At the optPBE-vdW level, Ga3Al3P2As4 in P3m1, No. 156 shows a ΔH_f of -0.47 eV/atom.
At the DFT-HSE06 level, SrCrF6 in P312 shows a ΔH_f of -3.20 eV/atom.
At the rMS-RPBEl level, Y3O4Br in P4/mmm, No. 123 shows a ΔH_f of -3.13 eV/atom.
At the PET-MAD-S 1.6 (machine-learned potential) level, WMo2Pt in Ama2 shows a ΔH_f of -0.09 eV/atom.
At the DFT-PBEsol level, ordered Hg0.8Cd0.2Te in I-4m2, No. 119 shows a ΔH_f of -0.19 eV/atom.
At the TPSS level, ScNi6P4 in P-6m2, No. 187 (remark: doubtful: it includes the strain energy of another functional's geometry) shows a ΔH_f of -0.69 eV/atom.
According to DFT-r2SCAN, CV2 in P-3m1, No. 164 has a ΔH_f of -0.60 eV/atom. In the lab, CV2 (phase not stated) shows a formation enthalpy of -146 kJ/mol (298 K).
According to MACE-MPA-0 (machine-learned potential), ordered Mg0.5Zn0.5O in P3m1, No. 156 has a ΔH_f of -2.17 eV/atom.
At the PET-OMat-S (machine-learned potential) level, SbInS3 in R3c, No. 161 shows a ΔH_f of -0.36 eV/atom.
According to DFT-HSE06, ZrZnAl2 in P4/mmm, No. 123 has a ΔH_f of -0.53 eV/atom.
At the DFT-HSE06 level, CaPdP in P63/mmc shows a ΔH_f of -1.11 eV/atom.
According to PET-OMat-S (machine-learned potential), Ni2Co3 in I4/mmm, No. 139 has a ΔH_f of 0.11 eV/atom.
At the PET-OMat-S+D3(BJ) (machine-learned potential) level, Sr3Mg2Cu2As4 in P-3m1 shows a ΔH_f of -0.86 eV/atom.
At the DFT-PBEsol level, NaHF in C2/m, No. 12 shows a ΔH_f of -1.76 eV/atom.
At the DFT-r2SCAN level, SrPtO3 in Cmcm, No. 63 shows a ΔH_f of -1.72 eV/atom.
According to OFR2, Hf2PtH2 in I4/mmm, No. 139 has a ΔH_f of -0.73 eV/atom.
At the DFT-PBEsol level, NbAg2Au in I4/mmm, No. 139 shows a ΔH_f of 0.21 eV/atom.
According to PET-OMAD-S (machine-learned potential), Zn3SbI3 in Pm, No. 6 has a ΔH_f of -0.45 eV/atom.
According to rVV10, HfMoNiSi2 in I-4m2, No. 119 has a ΔH_f of -0.33 eV/atom.
At the MS-PBEl level, Ti2Al3 in C2/m, No. 12 shows a ΔH_f of -0.32 eV/atom.
According to DFT-PBEsol, GaAl3P3Sb in P3m1 has a ΔH_f of -0.35 eV/atom.
According to DFT-r2SCAN, ordered In0.5Ga0.5S in C2/c, No. 15 has a ΔH_f of -0.67 eV/atom.
According to DFT-HSE06, VCr3B8 in P6/mmm, No. 191 has a ΔH_f of -0.40 eV/atom.
According to DFT-PBEsol, Au2CuSiTe4 in I-4, No. 82 has a ΔH_f of -0.02 eV/atom.
At the DFT-HSE06 level, Ga7P6Sb in R3m, No. 160 shows a ΔH_f of -0.44 eV/atom.
According to GAM, CsPN2 in Fd-3m, No. 227 has a ΔH_f of -0.14 eV/atom.
At the DFT (LDA) level, Lu6In2O in Fm-3m, No. 225 shows a ΔH_f of -0.96 eV/atom.
According to DFT-r2SCAN, Cs2SnS2O8 in R-3m, No. 166 has a ΔH_f of -1.75 eV/atom.
At the DFT-HSE06 level, B3GaAs4 in P3m1 (remark: doubtful: it includes the strain energy of another functional's geometry) shows a ΔH_f of -0.02 eV/atom.
At the r²SCAN+SOC level, Ca4La4IrRu in I4/mmm shows a ΔH_f of -0.25 eV/atom.
According to PBEsol+D3(BJ), BaSrAl4S4Se4 in C222 has a ΔH_f of -1.47 eV/atom.
At the DFT-HSE06 level, Zn3CdHg2Se4Te2 in Cm, No. 8 shows a ΔH_f of -0.57 eV/atom.